Computed values

| Compound | Symmetry | System | Functional | Result |
|---|---|---|---|---|
| HgAu2SiS3Te | Cm | +2.25% biaxial strain in the (001) plane | r2SCAN | energy relative to the unstrained cell 2.224 meV/atom; mean in-plane stress, positive in tension 0.568 GPa |
| Mo3WSe4Te4 | P3m1 | +2.25% shear strain between [1-100] and [11-20] | SevenNet-l3i5+D3(BJ) (machine-learned potential) | energy relative to the unstrained cell 0.992 meV/atom; shear stress 0.648 GPa |